Crystal, Space group, Case, Functional, Remark, Result
"TS-4 in the aqueous H3PO4 etching of silicon nitride, modelled as Si-N bond cleavage in the Si(NH2)2(OH)-NHSiH3 cluster", -, "4 further explicit waters, etchant at 1 mol/L, associative path; at this point: H transfer", ωB97M-V/SMD//B3LYP-D4, -, bond order (Wiberg) of the Si–N linkage to the departing fragment 0.64; IAO partial charge of the central Si 1.75 e; leaving N atom charge (IAO) -1.16 e
gaseous In(MeCp)Me, -, name: methyl(methylcyclopentadienyl)indium, binary-encounter-Bethe (BEB) theory on G0W0 levels//ωB97X-D3(BJ), not checked against measurements, Maxwellian electron-impact ionization rate coefficient at Te = 2 eV 1.6e-15 m³/s; Maxwellian electron-impact ionization rate coefficient at Te = 3 eV 8.7e-15 m³/s; Maxwellian electron-impact ionization rate coefficient at Te = 5 eV 4.3e-14 m³/s; Maxwellian electron-impact ionization rate coefficient at Te = 10 eV 1.9e-13 m³/s
the reaction HCOOH* → COOH* + H* on Pt(111), -, -, rev-vdW-DF2, not checked against measurements, "energy change of the surface reaction, each species adsorbed on its own -0.46 eV"
zircon-type HfSiO4, -, "(Al_Si + Al_Si) complex, charge -1, spin 1/2, about Cs symmetry, nucleus: Hf with 8 O at 2.09 to 2.33 Å, 2.33 Å from the atom with the most spin", HSE06 hybrid DFT, this charge is never the stable one; the isotropic part lacks core polarization, ¹⁷⁷Hf isotropic hyperfine parameter a_iso -10.6 MHz; ¹⁷⁷Hf dipolar HFC A_dip (A∥ = A_iso + 2A_dip) -0.51 MHz
"bare Ge(100), with buckled dimers (p(2×2))", -, "reaction WF5* → WF4* + F* (further dissociation; following WF6 → WF5* + F*; the grafted W is bonded to one Ge of the surface), 1.28 nm² cell", HSE06-D3(BJ)//r2SCAN+rVV10, not checked against measurements, "reaction energy (ΔE_rxn) 0.34 eV; reaction energy to the product, at the best site found 0.26 eV"
B- and P-doped silica glass with B:P:Si = 3:2:14 (simulated as Si28B6P4O75), -, "reaction P-O + CH3OH → P-OCH3 + H-O of one molecule with one P-O bond, mean over 3 typical bonds", r2SCAN on r2SCAN+rVV10 geometries, the same calculation in r2SCAN+rVV10 missed its lab check on reaction energies; the glass is a bond-switching model, "net reaction energy E_rxn (reference: molecule in vacuum and empty glass matrix, negative values favorable) 0.37 eV"
amorphous In-Ga-Zn oxide (In:Ga:Zn = 2:1:2), -, "O atom (bonded to 3 In; 3.94 Å from the defect) at interstitial H (charge +1; as a hydroxyl; nearest metals Zn at 2.5 Å, In at 2.7 Å, Zn at 2.7 Å, In at 2.8 Å and In at 3.5 Å)", r2SCAN meta-GGA, "such values missed their lab check; a learned potential made the glass; includes a lasting rearrangement of the glass; the sign means little, as η is near 1", ¹⁷O QCC (C_Q) -2.85 MHz; EFG tensor asymmetry 0.90
H_i in a-In-Mg-Zn-O (In:Mg:Zn = 3:1:2), -, "charge +1, as a hydroxyl whose O is bonded to Mg at 2.04 Å, In at 2.09 Å, In at 2.39 Å, with the next O 1.9 Å from H", r2SCAN meta-GGA, a learned potential made the glass; this method's wavenumbers just missed their lab check, O-H stretching frequency in the harmonic approximation 3390 cm-1; O-H bond length 0.983 Å; net Bader charge of H 0.61 e
B on Ru's site in amorphous Ru50Zr50, -, mean over sites, PBEsol on r2SCAN geometries, not checked against measurements; a learned potential made the glass, E_sub with μ_B and μ_Ru set to the bulk elements 0.27 eV
diamond cubic Si, Fd-3m, "In on Si's site next to Pt on Si's site, net spin 0 μB at charge +1 and 1 μB at charge 0", HISS, -, offset ΔQ of the potential energy curve minima for charge states +1 and 0 3.30 amu^½ Å; ΔR_max between charge states +1 and 0 0.17 Å
aqueous species CrF3(H2O)2⁻, -, "square pyramidal, quintet", B3LYP-D4/C-PCM with 12 explicit outer waters, -, number of hydrogen bonds accepted from outer-sphere water molecules 7
ZB GaAs, -, "(O_As + B_Ga) complex, charge +1, Cs symmetry, local vibrational mode: the 4th highest of 4", r2SCAN meta-GGA, the structure may be metastable in r2SCAN, harmonic ¹⁶O → ¹⁸O isotope shift for the defect O atom -6.4 cm-1; isotopic shift Δν in the harmonic approximation (¹⁰B relative to ¹¹B at the B atom of the defect) 9.3 cm-1
gaseous CoCp(PF3)⁺, -, cation of: (cyclopentadienyl)(trifluorophosphine)cobalt, ωB97M-V//ωB97X-D3(BJ), a ground state's spin is unsure, ground-state multiplicity 4
silicon–oxygen bond rupture by F⁻ in water for the Si(OH)3–OGa(OH)2(H2O) cluster representing gallium silicate, -, "3 further explicit waters, etchant at 1 mol/L, associative path", LC-ωPBE-D3(BJ)/SMD//B3LYP-D4, "this method missed its lab check; a lower path may exist; the metal has fewer neighbors than in many solids, so may react far more easily than its film; the metal may hold too few waters; forms with a further bridge, which can be much lower, were left out", Δ‡G at 25 °C (greatest increase from the reactants or any preceding local minimum) 65.3 kJ/mol; common logarithm of the transition-state theory (TST) rate per bond per second in 1 molar etchant at 25 °C 1.3
alpha-Al2O3, -, "F_O center, net spin 1 μB at charge 0 and 0 μB at charge -1", HSE06 hybrid DFT, one charge is never the lowest (negative U); it has rearranged away from the named sites; one vibration describes it poorly; such values missed their lab check, "S (q = 0, from the q = -1 geometry) 69; accepting-mode phonon energy ħΩ for charge state 0, along the 0/-1 configuration coordinate 35 meV; accepting-mode phonon energy ħΩ for charge state -1, along the 0/-1 configuration coordinate 37 meV; free-to-bound emission linewidth at 0 K (hole capture in charge state -1) 0.73 eV"
cubic In2O3, -, "(N_O + Hf_In) complex, charge 0, on the In site with 6 O at 2.13 to 2.23 Å, atom: Hf with 1 N at 2.07 Å and 5 O at 2.07 to 2.21 Å, part of the defect", PBEsol ΔSCF on r2SCAN geometries, "such values missed their lab check, which had only other elements; the frozen core may make Hf's shifts 10 to 20% too large", Hf 4f core-level shift with respect to Hf_In in the +1 charge state -0.76 eV
β-Ga2O3, C2/m, "Bi on Ga's site, octahedral Ga site, neutral, 1e20 defects/cm³", r2SCAN + T-matrix and Boltzmann transport, this method missed its lab check; the longest shear waves are probably too slow, "avg. phonon-defect scattering rate (ΔM only, f = 1 THz) 0.39 ns⁻¹"
complex formation in water (C2H2O4 + [WO2(C2HO4)(C2O4)(OH)]²⁻ → [WO(C2O4)3]²⁻ + 2 H2O), -, "ligand, in any protonation state: oxalate", PBE0-D3(BJ)/SMD//B3LYP-D4 with 12 explicit outer waters, "not checked against measurements, and ωB97M-V/SMD's mean absolute error on binding constants is 2.5 log units", log10(Keq) at T = 25 °C -5.6
shorted metal-ferroelectric-metal structure of Pca2_1 ZrO2(001) with W(110) as top and bottom electrodes, -, "8 cation planes thick, bcc W strained to fit the film, abrupt single-domain model, polarization counted from cubic fluorite, with 1/2 O added for each outermost cation at its top interface, polarized toward the top interface, planes counted from the interface that the polarization points away from", r2SCAN+rVV10, not checked against measurements, out-of-plane polar displacement of cations relative to anions in cation layer 2 0.25 Å; out-of-plane polar displacement of cations relative to anions in cation layer 3 0.27 Å; out-of-plane polar displacement of cations relative to anions in cation layer 4 0.27 Å; out-of-plane polar displacement of cations relative to anions in cation layer 5 0.28 Å; out-of-plane polar displacement of cations relative to anions in cation layer 6 0.28 Å; out-of-plane polar displacement of cations relative to anions in cation layer 7 0.28 Å
"threefold-coordinated Ge with two Si and one Ge neighbours and an unpaired dangling bond, near SiO2 on relaxed Si0.5Ge0.5(001)", -, "1.4 Å into the Si0.5Ge0.5 from interface 1, total charge 0, reaction: Ge• + H2 → Ge-H + H", r2SCAN+rVV10, one path at one site in one model; the same calculation in HSE06 missed its lab check, "ΔE(∞), reactants and products each at infinite separation 1.54 eV"
B1 MgO, -, "Pt_Mg center, charge 0, spin 1, about Oh symmetry, nucleus: Pt with 6 O at 2.23 Å, part of the defect and with the most spin", DD-PBE0 on HSE06 geometries, -, net spin within the atom's Voronoi cell 1.380 electrons
gas-phase oxidative addition RhCp + PH3 → RhH(PH2)Cp, -, -, collision theory for hard spheres 5 Å across, "not checked against measurements; no saddle was found, and the real rate may be far lower; needs a change of spin, so may be far slower; may be far slower at low pressure", upper bound on log10(k∞/cm³ molecule⁻¹ s⁻¹) on the singlet surface at 100 °C -9.4; upper bound on log10(k∞/cm³ molecule⁻¹ s⁻¹) on the singlet surface at 200 °C -9.3; upper bound on log10(k∞/cm³ molecule⁻¹ s⁻¹) on the singlet surface at 300 °C -9.3; upper bound on log10(k∞/cm³ molecule⁻¹ s⁻¹) on the singlet surface at 400 °C -9.3
outward diffusion of N at the Sc-terminated ScSi(010) surface, -, "axes c < a < b, the most weakly bound atom of an adsorbed layer of 10.3 N atoms/nm² (6 per cell), with the others left on the surface, from its most stable site 2.15 to 4.3 Å deep to that up to 2.15 Å deep", RPBE + harmonic transition-state theory on rescaled rev-vdW-DF2 geometries and vibrations, not checked against measurements; a host atom moved far off its site, log₁₀(k/s⁻¹) at 200 °C 0.4; log₁₀(k/s⁻¹) at 300 °C 2.5; log₁₀(k/s⁻¹) at 400 °C 4.0
(100) surface of β-ZrF4, -, "ligand transfer F* + CH3COCl → Cl* + CH3COF, which hands Cl to a top Zr atom (originally bonded to 6 F), 1.54 nm² cell", transition-state theory on ωB97M-V//r2SCAN+rVV10, r2SCAN+rVV10 missed its lab check on barriers; a higher saddle may lie on the way; a lower path may exist; the products lie above the transition state, "common logarithm of the reaction frequency per free site in s⁻¹ at 250 °C, gas supplied at 1 Torr 2.9; common logarithm of the reaction frequency per free site in s⁻¹ at 350 °C, gas supplied at 1 Torr 2.5; log10 of the rate constant (s⁻¹) from the adsorbed state at 150 °C 1.0; log10 of the rate constant (s⁻¹) from the adsorbed state at 250 °C 3.3; log10 of the rate constant (s⁻¹) from the adsorbed state at 350 °C 4.9"